Computed values

With ωB97M-V//r2SCAN+rVV10, we obtain for the reaction [C2H3O2]* + HfCp(NMe2)3 → NMe2* + [C2H3O2]Hf(C5H5)(NMe2)2 (HfCp(NMe2)3 = (cyclopentadienyl)tris(dimethylamido)hafnium) at a full inhibitor layer of acetic acid (bound by AcOH + OH* → C2H3O2* + H2O; 3.4 per nm²), less one molecule per cell, on amorphous SiO2 surface with an OH density of 4.1 nm⁻² (1.45 nm² supercell) (remark: not checked against measurements; one patch of a glass that a learned potential made; the slab has a lower form) an adsorbed-product state energy with respect to the isolated reactants of -1.11 eV.
With rev-vdW-DF2, we obtain for the reaction Ru(dmbd)(CO)* → Ru(CO)* + dmbd* on Ru(0001) (dmbd: 2,3-dimethylbutadiene) (remark: this method puts whole depositions too far uphill) an energy of reaction with all species adsorbed separately of 0.01 eV.
Calculations on the reaction MoO2Cl2 → MoO2Cl* + Cl* at a full inhibitor layer of butanal (bound by butanal → C4H7O* + ½ H2; 5.9 per nm²) on clean (110) facet of Mo (1.54 nm² supercell) with r2SCAN+rVV10 (remark: not checked against measurements; the inhibitors move aside, over an unknown barrier) yield an adsorbed-product state energy with respect to the isolated reactants of 0.49 eV.
With r2SCAN+rVV10//rev-vdW-DF2, we obtain for the reaction cyclo[CCCH2CHCHCHCH2CH]* + O* → cyclo[CCCH2CHCHCCH2CH]* + OH* on Rh(211) (remark: not checked against measurements; the slab's lower magnetic state isn't used) an energy of reaction with all species adsorbed separately of 0.20 eV.
Calculations on the reaction Hf(NMe2)4 → HfC8H24N4(H)* (in which the surface's O-H bond parts, with what it took from the surface in brackets; Hf(NMe2)4 = tetrakis(dimethylamido)hafnium) at a full inhibitor layer of hexanethiol (bound by HexSH + OH* → C6H13S* + H2O; 4.2 per nm²) on amorphous HfO2 surface with an OH density of 6.7 nm⁻² (1.19 nm² supercell) with HSE06-D3(BJ)//r2SCAN+rVV10 (remark: not checked against measurements; one patch of a glass that a learned potential made; other bonds change too) yield an adsorbed-product state energy with respect to the isolated reactants of -0.28 eV.
With optB88-vdW//r2SCAN+rVV10, we obtain for the reaction [C5H7O2]* + Mo(NtBu)2(NMe2)2 → NMe2* + [C5H7O2]Mo(NtBu)2(NMe2)* (Mo(NtBu)2(NMe2)2 = bis(tert-butylimido)bis(dimethylamido)molybdenum) at a full inhibitor layer of acetylacetone (enol) (bound by Hacac → C5H7O2* + ½ H2; 2.7 per nm²), less one molecule per cell, on clean (110) facet of W (1.48 nm² supercell) (remark: not checked against measurements) an adsorbed-product state energy with respect to the isolated reactants of -0.77 eV.
With rev-vdW-DF2, we obtain for SiBr3I_ads → SiBr3_ads + I_ads on silicon-terminated NbSi2(10-12) (remark: not checked against measurements) an energy of reaction with all species adsorbed separately of -1.57 eV.
With rev-vdW-DF2, we obtain for the reaction SiH4* + Cl* → SiH3* + HCl* on Si-terminated tetragonal WSi2(112) (remark: not checked against measurements) an energy of reaction with all species adsorbed separately of 0.68 eV.